Simulation summary

Zr4Al3 (P6/mmm), r2SCAN structure; r²SCAN + Boltzmann transport with a constant relaxation time (remark: this method missed its lab check on Hall coefficients for a constant mean free path; may not be converged); ordinary weak-field Hall coefficient at 295 K (negative if electron-like) (field along a): 1.13 ×10⁻¹⁰ m³/C; ordinary weak-field Hall coefficient at 295 K (negative if electron-like) (field along c): 7.06 ×10⁻¹⁰ m³/C; ordinary weak-field Hall coefficient at 295 K (negative if electron-like) (averaged over directions): 3.11 ×10⁻¹⁰ m³/C
Al2O3 (R-3c), corundum-type structure, in tension along [2-1-13], other stresses relaxed; r2SCAN meta-GGA; Young's modulus (at small strain): 432 GPa
otherwise clean silicon(001)-2×1 with one germanium atom in the nearest like top site not bonded to the site, reaction SiH2* → SiH* + H* (decomposition of an adsorbed fragment; the group's H moves to a surface Si atom that is two bonds from its site) bridging the two atoms of one dimer (Si and Si), 2.36 nm² cell; r²SCAN+rVV10 (remark: not checked against measurements; the path was followed in a higher electronic state); reaction energy: 0.07 eV
EI fragmentation CH3OO + e⁻ → [CH3]⁺ + O2 + 2e⁻ (gas phase), parent molecule: methylperoxyl radical; ωB97M-V//ωB97X-D3(BJ) (remark: not checked against measurements); thermochemical threshold energy at 0 K: 11.09 eV
Rh(cod)Cp adsorbed on Rh(211), cod: 1,5-cyclooctadiene; rev-vdW-DF2; shortest bond from adsorbate Rh to surface Rh: 2.70 Å; shortest bond from adsorbate C to surface Rh: 2.04 Å; longest Rh-C bond length within the adsorbate: 2.23 Å; longest C-C bond length within the adsorbate: 1.54 Å
C14 Laves phase Re2Y, r2SCAN structure; r²SCAN with spin–orbit coupling + Boltzmann transport with a constant mean free path (remark: the same calculation in r2SCAN missed its lab check; the mean Hall coefficient's sign depends on the scattering that is assumed); apparent carrier density from the size of the mean Hall coefficient at 295 K: 14.4 ×10²² cm⁻³; Hall mobility at 295 K per nm of mean free path: 0.288 cm²/(V s)
gaseous InMe3(NHMe2)⁺, doublet, cation of: (dimethylamine)trimethylindium; ωB97X-D3(BJ); Hirshfeld charge on the In atom: 0.62 e; least positive Hirshfeld charge on one methyl ligand: -0.09 e; most positive Hirshfeld charge on one methyl ligand: 0.19 e; Hirshfeld charge on the dimethylamine ligand: 0.37 e; Hirshfeld spin population on the In atom: 0.12; lowest Hirshfeld spin population on one methyl ligand: 0.04
the reaction C2H4* → CH2CH* + H* on Si-terminated tetragonal WSi2(112); optB88-vdW//rev-vdW-DF2 (remark: the same calculation in rev-vdW-DF2 missed its lab check); activation barrier from the adsorbed reactant: 1.23 eV; energy of the transition state relative to the gas-phase reactant: -0.14 eV
isolated system of one neutral nickel atom and one neutral silver atom, lowest electronic state found, head-on collision, by centre-of-mass energy; scalar-relativistic CCSD(T) (remark: not checked against measurements); distance of closest approach (at 1 eV): 1.864 Å; distance of closest approach (at 3 eV): 1.752 Å; distance of closest approach (at 10 eV): 1.557 Å; distance of closest approach (at 100 eV): 1.071 Å
gaseous SiF2(NMe2), name: (dimethylamido)difluorosilicon; ωB97X-D3(BJ); Hirshfeld charge on the Si atom: 0.43 e; Hirshfeld charge on each F atom: -0.20 e; Hirshfeld charge on the dimethylamido ligand: -0.04 e; Hirshfeld spin population on the Si atom: 0.70; Hirshfeld spin population on each F atom: 0.07; Hirshfeld spin population on the dimethylamido ligand: 0.16
Ru adatom on a pseudomorphic monolayer of Rh on Ru(0001); RPBE (remark: the same calculation in r2SCAN+rVV10 missed its lab check on metal adatoms; the added element's arrangement is assumed); adsorption energy from the free atom (negative if bound): -3.904 eV
Ir(111), with a quarter layer of O in fcc hollows (2×2), surface O atom (bonded to 3 Ir, and to Al of the adsorbate; 0.1 Å above the adsorbate-free surface's top heavy atom) beside intact adsorbed AlEt3, coverage 0.98 per nm²; PBEsol ΔSCF on r²SCAN+rVV10 geometries (remark: its lab check passed, but had no case like this; at best metastable, as a reacted form is lower); core-level O 1s binding energy (from the Fermi level, calibrated to one measured line): 530.91 eV
4H-SiC (P63mc), interstitial N, net spin 0 μB at charge +1 and 1 μB at charge 0; HISS (remark: such values missed their lab check); relaxation energy (charge +1, from the geometry of charge 0): 0.51 eV; Huang Rhys factor (charge +1, from the geometry of charge 0): 6.0; effective phonon energy (charge +1, along the +1/0 configuration coordinate): 79 meV; relaxation energy (charge 0, from the geometry of charge +1): 0.54 eV; Huang Rhys factor (charge 0, from the geometry of charge +1): 6.2; effective phonon energy (charge 0, along the +1/0 configuration coordinate): 83 meV
gas-phase reaction SnMe3(NHEt) → SnMe3(NH2) + C2H4; r²SCAN-D4//PBE0-D3(BJ) (remark: not checked against measurements); reaction enthalpy at 298 K: 66.7 kJ/mol
hydrogenated amorphous silicon carbonitride (SiCN:H) with 39% H (modelled as Si36N22C28H54), reaction Si-N + CH3OH → Si-OCH3 + H-N of one molecule with one Si-N bond, at one 1.72 Å bond picked as typical, with the attacked Si bonded to 2 N and 2 C, and the leaving N to 3 Si at angles of 113° and 121° to the bond; rev-vdW-DF2 on r²SCAN+rVV10 geometries (remark: not checked against measurements; the glass is a bond-switching model); energy of the molecule beside the bond before it reacts (relative to the free gas and the empty glass): -0.58 eV
amorphous Ga2O3, O atom (bonded to 3 Ga; 3.46 Å from the defect) at an O vacancy (charge 0; the missing O was bonded to 3 Ga; nearest metals Ga at 1.2 Å, Ga at 1.9 Å, Ga at 2.5 Å, Ga at 3.3 Å and Ga at 3.4 Å); r2SCAN meta-GGA (remark: such values missed their lab check; a learned potential made the glass; includes a lasting rearrangement of the glass); quadrupole coupling C_Q of ¹⁷O: 6.22 MHz; field-gradient asymmetry η: 0.35
bare NiSi(010), in the setting Pnma, whose b is the shortest axis, tricarbonyl(trimethylenemethane)ruthenium adsorbed on a full inhibitor layer of aniline (bound by aniline → C6H6N* + H*; 2.7 per nm²), 1.13 nm² cell; transition-state theory on r²SCAN+rVV10 (remark: not checked against measurements; the slab has a lower form; with estimated vibrations); Arrhenius activation energy of molecular desorption (250 °C): 0.69 eV; log10 of the prefactor of molecular desorption in s⁻¹ (250 °C): 17.6; log10 of the rate constant of molecular desorption in s⁻¹ (150 °C): 9.3; log10 of the rate constant of molecular desorption in s⁻¹ (250 °C): 10.9; log10 of the rate constant of molecular desorption in s⁻¹ (350 °C): 12.0
orthorhombic N5Ta3, Na at an interstitial site (Na_i); HSE06 hybrid DFT (remark: a lower state may be missing; this method missed its lab check); highest stable charge: 1 e; lowest stable charge: 0.00 e
gaseous B(OiPr)⁺, doublet, cation of: isopropoxoboron; ωB97X-D3(BJ); zero-point energy: 2.733 eV
surface reaction C2H5_ads → CH3CH_ads + H_ads on single-crystal Co(0001); optB88-vdW//rev-vdW-DF2 (remark: the same calculation in rev-vdW-DF2 missed its lab check); activation barrier from the adsorbed reactant: 0.45 eV
Al(CH3)3(ads) → Al(CH3)2(ads) + CH3(ads) on mixed-terminated (Al/Sc) Al3Sc(111); RPBE//rev-vdW-DF2 (remark: this method puts whole depositions too far uphill); reaction energy (each species adsorbed separately): -0.28 eV
B-O5Ta2, F at an interstitial site (F_i); r2SCAN meta-GGA; Bader charge of the F atom (defect charge -1): -0.73 e
surface reaction MoOCl3_ads → MoOCl2_ads + Cl_ads on single-crystal Mo(111); harmonic transition-state theory on optB88-vdW//rev-vdW-DF2 (remark: the same calculation in rev-vdW-DF2 missed its lab check on barriers; it probably has a faster way to split; no saddle, as the path falls straight to the products; a reactant or product has no intact minimum; further bonds break past the saddle); log10 of the backward rate constant in s⁻¹ (300 °C, per site at unit coverages): 3.6
wurtzite GaN (P6_3mc), B–Zn defect pair (B_Ga–Zn_Ga), charge -1, C1 symmetry, local vibrational mode: the 3rd highest of 8; r2SCAN meta-GGA (remark: may lie within the host's longitudinal optical band); angle of the motion from the c axis (for the defect's B): 63 degrees